First-principles data

1. Br loss from SiHBr* to give SiH* and Br* on the Si-terminated (10-11) facet of hexagonal-phase MoSi2: rev-vdW-DF2 (remark: this method missed its lab check) transition-state energy relative to the adsorbed reactant 0.33 eV
2. α-quartz SiO2 in P3221, Re on Si's site, net spin 4 μB at charge -1 and 3 μB at charge -2, in a metastable form at charge -1: DD-r²SCAN (1-/2-) CTL above the VBM 8.31 eV, (1-/2-) CTL below the CBM 2.27 eV
3. reaction of aqueous OH⁻ with Si(OSiH3)(SiH3)2-H (a cluster model of the native oxide on silicon) that breaks the Si-H bond, 3 further explicit waters, etchant at 1 mol/L, associative path: r²SCAN-D4/SMD//B3LYP-D4 (remark: this method missed its lab check) ΔG of the reactant complex vs. separated reactants (25 °C) 35.3 kJ mol⁻¹, relative Gibbs energy of the intermediate adduct (25 °C, separated reactants taken as zero) 13.0 kJ mol⁻¹, free-energy change at 25 °C on going from the separated reactants to the second transition state (in which Si–H breaks and 2 H transfers occur) 23.5 kJ mol⁻¹, Gibbs free energy change from the separated reactants to the product complex at 25 °C -95.3 kJ mol⁻¹
4. clean AlAs(110), band of the skeletal bend at C bonded to As and three C (mixed with the rock of CH3 bonded to C; the 3rd highest in wavenumber of 3 such; 2 modes per cell) at the reacting site after the step AsH2C(CH3)3(g) → AsHC(CH3)3* + H* (at two bonded surface atoms (bare Al and bare As)), 1.4 nm² cell: rev-vdW-DF2 (remark: the product may have lower forms) intensity-weighted mean harmonic frequency 376 1/cm